a-In–Ga–Zn–O with cation ratio In:Ga:Zn = 2:3:1, O atom (bonded to 1 In and 2 Ga; 3.42 Å from the defect) at an O vacancy (charge +2; the missing O was bonded to 1 In and 2 Ga; nearest metals In at 2.0 Å, Ga at 2.3 Å, Ga at 2.5 Å, Ga at 3.5 Å and Ga at 3.7 Å) by HSE06 on r2SCAN geometries (remark: such values missed their lab check; a learned potential made the glass; includes a lasting rearrangement of the glass) → quadrupole coupling C_Q of ¹⁷O 5.97 MHz
a-In–Ga–Zn–O with cation ratio In:Ga:Zn = 3:1:1, O atom (bonded to 3 In and 1 Zn; 3.93 Å from the defect) at interstitial H (charge -1; as a hydroxyl; nearest metals Ga at 2.5 Å, In at 2.6 Å, In at 2.7 Å, Zn at 2.8 Å and In at 2.8 Å) by r2SCAN (remark: such values missed their lab check; a learned potential made the glass; it may ionize in a larger cell; metals trap two of the electrons, and in HSE06 such forms are almost never as stable as charge +1) → quadrupole coupling C_Q of ¹⁷O 1.57 MHz, field-gradient asymmetry η 0.79
a-In–Ga–Zn–O with cation ratio In:Ga:Zn = 2:1:3, O atom (bonded to 2 Ga and 2 Zn; 2.83 Å from the defect) at an O vacancy (charge 0; the missing O was bonded to 1 In, 1 Ga and 1 Zn; nearest metals Ga at 1.7 Å, Zn at 1.7 Å, In at 2.2 Å, In at 3.0 Å and Zn at 3.3 Å) by r2SCAN (remark: such values missed their lab check; a learned potential made the glass) → quadrupole coupling C_Q of ¹⁷O 1.69 MHz, field-gradient asymmetry η 0.86
a-InZnO (In:Zn = 1:5), O atom (bonded to 4 Zn at 1.93 to 2.10 Å), quenched, defect-free, sample ID 6 by HSE06 on r2SCAN geometries (remark: such values missed their lab check; a learned potential made the glass) → quadrupole coupling C_Q of ¹⁷O -2.62 MHz
amorphous Ga-Zn oxide (Ga:Zn = 5:1), O atom (bonded to 2 Ga and 1 Zn; 3.58 Å from the defect) at interstitial H (charge +1; as a hydroxyl; nearest metals Ga at 2.4 Å, Ga at 2.4 Å, Ga at 2.8 Å, Zn at 2.9 Å and Ga at 3.0 Å) by r2SCAN (remark: such values missed their lab check; a learned potential made the glass) → quadrupole coupling C_Q of ¹⁷O 4.16 MHz, field-gradient asymmetry η 0.75
a-In–Ga–Zn–O with cation ratio In:Ga:Zn = 4:1:1, O atom (bonded to 1 In and 2 Ga; 3.31 Å from the defect) at interstitial H (charge +1; as a hydroxyl; nearest metals Zn at 2.3 Å, Ga at 2.5 Å, In at 2.6 Å, In at 3.4 Å and In at 3.4 Å) by HSE06 on r2SCAN geometries (remark: such values missed their lab check; a learned potential made the glass; includes a lasting rearrangement of the glass) → quadrupole coupling C_Q of ¹⁷O 4.46 MHz
a-InZnO (In:Zn = 1:1), O atom (bonded to 3 In and 1 Zn; 3.69 Å from the defect) at interstitial H (charge -1; as a hydroxyl; nearest metals Zn at 2.5 Å, In at 2.6 Å, In at 2.8 Å, Zn at 2.8 Å and In at 3.5 Å) by HSE06 on r2SCAN geometries (remark: such values missed their lab check; a learned potential made the glass; it may ionize in a larger cell; metals trap two of the electrons, and in HSE06 such forms are almost never as stable as charge +1; includes a lasting rearrangement of the glass) → quadrupole coupling C_Q of ¹⁷O 3.09 MHz
amorphous Ga-Zn oxide (Ga:Zn = 1:1), O atom (bonded to 2 Ga and 1 Zn; 2.67 Å from the defect) at an O vacancy (charge 0; the missing O was bonded to 1 Ga and 3 Zn; nearest metals Zn at 1.5 Å, Zn at 1.6 Å, Zn at 1.9 Å, Ga at 1.9 Å and Zn at 3.7 Å) by HSE06 on r2SCAN geometries (remark: such values missed their lab check; a learned potential made the glass) → quadrupole coupling C_Q of ¹⁷O 5.09 MHz